Calculated properties

compound & symmetry & system & theory & remark & result \\
\hline
O-deficient monoclinic HfO2 (P21/c) with 3.12% of O sites vacant and uncompensated & - & constrained to polar-phase (001) (ε_biaxial = -2%), own most stable orientation, Hf32O62 per cell & DFT (LDA) & not checked against measurements & smallest pseudocubic lattice constant 4.874 Å; intermediate edge length of the pseudocubic cell 5.079 Å; largest pseudocubic lattice parameter 5.280 Å \\
L12 Pt3Ga & Pm-3m & r2SCAN structure & DFT-PBEsol & the lattice has imaginary phonons at 295 K in one or more functionals & ⟨vF⟩ 3.79 ×10⁵ m/s \\
As_Ni in NiSi(111) (Ni/Si-terminated, site depth 1.7 Å) & - & b < a < c setting & RPBE on rescaled rev-vdW-DF2 geometries & the same calculation in rev-vdW-DF2 missed its lab check on pure metals; metastable, as the impurity lies over 1 eV lower away from the site & E_sub (As from AsH3(g) − 3/2 H2(g), Ni to FM bulk Ni) 2.21 eV \\
a single Fe adatom on bare TiN(111), ending in Ti & - & unreacted with the surface & RPBE & the same calculation in r2SCAN+rVV10 missed its lab check; the slab's magnetism may be an artefact & binding energy relative to the free atom (positive = bound) 3.62 eV \\
wet-etch step in which aqueous F⁻ breaks the Ge-O bond of the GeO2 cluster model Ge(OGeH3)(OH)2-OGeH3 & - & 3 extra explicit H2O, [etchant] = 1 M, associative pathway & LC-ωPBE-D3(BJ)/SMD//B3LYP-D4 & this method missed its lab check & Gibbs energy change ΔG for forming the prereaction complex from the separated reactants at 25 °C 25.8 kJ mol⁻¹; Gibbs energy of activation Δ‡G for TS1 measured from the isolated reactants (formation of the Ge-F bond, 25 °C) 36.5 kJ mol⁻¹; free energy of the adduct intermediate relative to the isolated reactants at 25 °C 25.4 kJ mol⁻¹; relative Gibbs energy of TS2 at 25 °C (Ge-O cleavage and 2 H transfers, separated reactants set to zero) 77.6 kJ mol⁻¹; G_rel of the product complex (25 °C, reference: infinitely separated reactants) 30.0 kJ mol⁻¹ \\
clean (001) surface of C54-TiSi2 & - & reaction MoO2Br2 → MoO2* + Br* + Br* (in which further bonds part too), 1.57 nm² of surface per supercell & optB88-vdW//r²SCAN+rVV10 & r2SCAN+rVV10 missed its lab check on barriers; a lower path may exist; includes a rearrangement of the surface; its electronic state is in doubt; other bonds change too; the slab has a lower form & transition-state energy relative to the adsorbed state 0.13 eV \\
monoclinic (P21/c) HfO2 with La on 6.25% of the cation sites, Si on 3.12% of the cation sites and compensating vacancies on 1.56% of the O sites & - & stress-free, one quasi-random Hf29La2SiO63 cell & r²SCAN+rVV10 & - & cell angle beta 99.0 deg; volume per cation 35.10 Å^3 \\
In-Ga-Zn oxide (amorphous, 2:2:1 metal atomic ratio) & - & In atom (bonded to 6 O; to 5 O without the defect; 2.90 Å from the defect) at interstitial H (charge -1; as a hydroxyl; nearest metals Zn at 2.4 Å, Zn at 2.5 Å, In at 2.8 Å, In at 2.9 Å and In at 2.9 Å) & DFT-r2SCAN & such values missed their lab check, which had only other elements; a learned potential made the glass; metals trap two of the electrons, and in HSE06 such forms are almost never as stable as charge +1; includes a lasting rearrangement of the glass & ¹¹⁵In NQCC (C_Q) -189 MHz; quadrupole asymmetry parameter η 0.60 \\
gas-phase electron-impact dissociative ionization e + CH2FCF2 → CF2⁺ + CH2F + 2e & - & parent molecule: 1,1,2-trifluoroethyl radical & B2GP-PLYP-D3(BJ)//ωB97X-D3(BJ) & not checked against measurements & thermochemical onset at 0 K 13.68 eV \\
reaction Ni(iPr-dad)* → Ni(CH3CH(CH2)NCHCHNCH(CH3)CH3)* + H* on Ni-terminated δ-Ni2Si(100) (axes b < a < c) & - & iPr-dad: 1,4-diisopropyl-1,4-diazabutadiene & RPBE//rev-vdW-DF2 & this method puts whole depositions too far uphill & reaction energy for separately adsorbed reactants and products 0.94 eV \\
sapphire (alumina) & - & Au at an interstitial site, net spin moment: 0 μB for charge +5, 1 μB for charge +4 & DD-r²SCAN & the same atoms are lower as another defect; one charge is never the lowest (negative U); an unsure charge correction & transition level (+5/+4) above Ev 1.06 eV; transition level (+5/+4) below Ec 9.09 eV \\
pair of neutral O and Mn atoms in vacuum & - & lowest-energy electronic solution found & scalar-relativistic r²SCAN & - & HOMO energy at 0.9 Å -2.91 eV; HOMO energy at 1 Å -2.76 eV; HOMO energy at 1.1 Å -4.32 eV; HOMO energy at 1.2 Å -4.60 eV; HOMO energy at 1.3 Å -4.92 eV; HOMO energy at 1.4 Å -5.22 eV \\
dissociative attachment process e + TaCl4Br → Br⁻ + TaCl4 in the gas phase & - & - & B2GP-PLYP-D3(BJ)//ωB97X-D3(BJ) & not checked against measurements & thermochemical onset at 0 K -0.13 eV \\
I(ads) on RhAl(110), Al/Rh-terminated & - & - & RPBE//rev-vdW-DF2 & the same calculation in rev-vdW-DF2 missed its lab check on binding energies & ΔG of adsorption at 200 °C and a pressure of 10 Pa, harmonic adsorbate model -1.55 eV; ΔG of adsorption at 300 °C and a pressure of 10 Pa, harmonic adsorbate model -1.34 eV; ΔG of adsorption at 400 °C and a pressure of 10 Pa, harmonic adsorbate model -1.14 eV \\
the reaction Si2H6* → 2 SiH3* on Cu(111) & - & - & optB88-vdW//rev-vdW-DF2 & not checked against measurements; an adsorbate has partly split & reaction energy for separately adsorbed reactants and products -0.22 eV \\
ZnO (wurtzite), Be content 25% of cation sites & - & (0001) thin film under -3% biaxial strain, one quasirandom Zn36Be12O48 supercell, monodomain state & DFT-PBEsol & not checked against measurements & second-order elastic constant C11 245 GPa; second-order elastic constant C12 139 GPa; second-order elastic constant C13 110 GPa; second-order elastic constant C33 265 GPa; second-order elastic constant C44 42 GPa \\
indium gallium oxide (amorphous, 1 In per 2 Ga) & - & O atom (bonded to 1 In and 3 Ga; 3.66 Å from the defect) at interstitial H (charge +1; as a hydroxyl; nearest metals Ga at 2.5 Å, Ga at 2.6 Å, In at 2.7 Å, Ga at 2.7 Å and In at 2.9 Å) & LAK on r²SCAN geometries & such values missed their lab check; a learned potential made the glass; includes a lasting rearrangement of the glass & ¹⁷O C_Q 3.75 MHz \\
In-Ga-Zn oxide (amorphous, 1:1:2 metal atomic ratio) & - & O atom (bonded to 1 In, 1 Ga and 1 Zn; 2.97 Å from the defect) at interstitial H (charge -1; as a hydroxyl; nearest metals Zn at 2.5 Å, Zn at 2.5 Å, Zn at 2.6 Å, Ga at 2.7 Å and In at 2.8 Å) & HSE06 on r²SCAN geometries & such values missed their lab check; a learned potential made the glass; metals trap two of the electrons, and in HSE06 such forms are almost never as stable as charge +1; includes a lasting rearrangement of the glass & ¹⁷O C_Q 5.00 MHz \\
NiAl & Pm-3m & step along [001] on the (110) surface, unreconstructed, one layer high, from the vicinal (210) surface with terraces 6.1 Å wide, lowest-energy edge termination in PBEsol at midway chemical potentials, whose least coordinated atom is Al with 8 neighbours, with 0.5 more Al atoms per period than the crystal and its terraces would have, for the Ni atom with 13 neighbours within 2.98 Å & DFT-PBEsol & - & outward relaxation perpendicular to the vicinal surface relative to the bulk-terminated position 0.05 Å; mean bond-length relaxation (d − d_bulk)/d_bulk 0.3 %; occupied d-band center relative to the Fermi level -2.37 eV \\
gas-phase ion-pair formation e⁻ + MeNH2 → NHMe⁺ (rearranged) + H⁻ + e⁻ & - & parent molecule: methylamine & B2GP-PLYP-D3(BJ)//ωB97X-D3(BJ) & not checked against measurements & thermochemical onset at 0 K 9.57 eV \\
unsupported 6-cation-layer Hf0.5Zr0.5O2 (100) slab cleaved from the antipolar Pbca phase & - & hkl for a 10.0 × 5.2 × 5.1 Å cell, Hf/Zr planes alternating, 1 × (O → 2 F) per face per 27 Å² & r²SCAN+rVV10 & not checked against measurements & ⟨d(F–cation)⟩ for surface F bound to 1 cation 1.91 Å; mean Bader charge on surface fluorine atoms coordinated to 1 cation -0.69 e; ⟨M–F⟩ bond length of 2-coordinated surface F atoms 2.10 Å; average Bader charge of surface F_2c -0.74 e; ⟨M–O⟩ bond length of 2-coordinated surface O atoms 1.97 Å; average Bader charge of surface O_2c -1.19 e \\
gas-phase reaction AlF3 + HI → AlF2I + HF & - & - & transition-state theory with Eckart tunneling on ωB97M-V//ωB97X-D3(BJ) & this method missed its lab check on rates; overstated, as the saddle lies below the reactants & decadic logarithm of the fraction of reactive collisions in the infinite-pressure limit at 100 °C -4.6; decadic logarithm of the fraction of reactive collisions in the infinite-pressure limit at 200 °C -3.7; decadic logarithm of the fraction of reactive collisions in the infinite-pressure limit at 300 °C -3.3; decadic logarithm of the fraction of reactive collisions in the infinite-pressure limit at 400 °C -3.2 \\
conversion of HF and Si(OH)4 to H2O and SiF(OH)3 in an aqueous medium & - & in pure water, 1 M undissociated molecules, continuum solvation only & ωB97M-V/C-PCM//B3LYP-D4 & checked against only a few measurements & reaction Gibbs energy ΔrG at 25 °C -31.8 kJ mol⁻¹ \\
(100)-oriented Si substrate (2×1, every dimer atom bonded to one H) relative to an amorphous SiO2 substrate (4.1 OH/nm²) & - & initial uptake of PH3 with no inhibitor, precursor pressure of 10 Pa & transition-state theory on rev-vdW-DF2//r²SCAN+rVV10 (no better than guessing on published processes) & this method missed its lab check on sticking probabilities; first steps on ideal surfaces, not a film's selectivity; one patch of a glass that a learned potential made; the limits are for a further step that takes 1 s or no time; the slab has a lower form; this approach missed its lab check on selectivity & lower bound on log10 of the uptake rate on hydrogen-terminated silicon relative to SiO2 at 400 °C 3.3; lower bound on log10 of the uptake rate on hydrogen-terminated silicon relative to SiO2 at 500 °C 1.4; lower bound on log10 of the uptake rate on hydrogen-terminated silicon relative to SiO2 at 600 °C 0.1; high end of the range of log10(rate of uptake on Si with H termination / rate on SiO2) at 400 °C 7.5; high end of the range of log10(rate of uptake on Si with H termination / rate on SiO2) at 500 °C 7.4; high end of the range of log10(rate of uptake on Si with H termination / rate on SiO2) at 600 °C 6.7 \\